Simulation summary

MS0 predicts that Au2ThCs2Te4 [C2/m, No. 12] has an E_form of -1.00 eV atom⁻¹.